First-principles data

[r2SCAN+rVV10 shifted to the HSE06 gap] C12H26O2 [#14]: refractive index at long wavelengths = 1.59, electronic permittivity = 2.53, refractive index at 589 nm = 1.60, birefringence at long wavelengths = 0.013, birefringence at 589 nm = 0.013, Abbe number = 74